Simulation summary

Q: What does HSE06 with spin–orbit coupling give for the B-on-Si defect in atomic layer 5 (site 1, next to 4 Si atoms) of the Si/amorphous Ti0.50Si0.50 junction, sample 26?
A: The segregation energy E_seg from the bulk is -0.86 eV and the n-SBH change is 0.956 eV.

Q: What does HSE06 (CP2K, on relaxed structures, auxiliary basis: admm-tz2p) give for the silicon atom jump along Si(0)–Si(III)–O at entry 25 (2.37 Å Si–Si bond, 141° Si–O–Si angle) of a rough interface between Si(001) and SiO2?
A: The formation energy referenced to the atom in crystalline Si is 3.53 eV.

Q: What does DFT-HSE06 give for S migration along the Si⁰–Si²⁺–O path at the Si(001)/SiO2 interface (model B, entry 30, Si–Si bond length 2.37 Å, Si–O–Si bond angle 143°)?
A: The reaction energy of the hop is 2.29 eV.

Q: What does the mean of r2SCAN and BEEF-vdW give for O* on the Pt monolayer of Pt/Pd/Zn(0001) with +4% applied strain?
A: The energy of adsorption of oxygen at 1/4 ML surface coverage is -0.96 eV and the energy change on swapping the surface and subsurface layers under oxygen is -0.042 eV atom⁻¹.

Task: estimate the the mean of r2SCAN and BEEF-vdW result for oxygen on a monolayer of Pt on Ir(111), after 3 L of O2 at 350 K.
Answer: differential adsorption energy ΔE_diff of the last O adatoms -0.64 eV and average O adsorption energy -0.57 eV

Task: estimate the PET-MAD (a learned potential) result for a Σ3(112) grain boundary in W with N in hole 1.
Answer: segregation energy per defect -2.04 eV, grain-boundary energy γ_GB -1.92 J m⁻² and excess volume ΔV/A 0.476 Å

Task: estimate the HSE06 (our DFT code, free layers: 2, k points: 16, layers: 4) result for O* on the Rh monolayer of Rh/Ru/Os(0001) with +3% applied strain.
Answer: energy of adsorption of oxygen at 1/4 ML surface coverage -2.09 eV and work function change at 1/4 ML 0.52 eV

Task: estimate the HSE06 with spin–orbit coupling result for substitutional B on Si site 4 (2 Hf and 4 Si neighbors) in layer 2 of the a-Hf0.50Si0.50/Si interface (sample 3).
Answer: segregation energy E_seg from the bulk -1.30 eV and n-SBH change 0.123 eV

Task: estimate the r2SCAN (VASP, unrelaxed, k points: 8) result for the Ga-on-Si defect in atomic layer 3 (site 3, next to 4 Si atoms) of the Si/amorphous Ni0.50Si0.50 junction, sample 4.
Answer: segregation energy E_seg from the bulk -0.24 eV and n-SBH change 0.230 eV

Q: What does HSE06 (VASP, on relaxed structures, arrangements: 3) give for Pt migration along the O-Si⁴⁺-O pathway at the Si(110)/SiO2 interface under -0.1% strain (model G, around site 18, Si-O-Si angles 137° and 153°)?
A: The reaction energy of the hop is 1.48 eV.

Q: What does r2SCAN (CP2K, relaxed, spin orbit: False) give for Ge hopping along O-Si⁴⁺-O in amorphous SiO2, model A (around 30: Si-O-Si 127° and 132°)?
A: The reaction energy of the hop is 1.42 eV.

Q: What does r2SCAN (VASP, on a learned potential's structure, cutoff ev: 450, mesh ang: 32) give for a Σ5(310) grain boundary in Cu with S in hole 1?
A: The segregation energy per defect is -0.73 eV.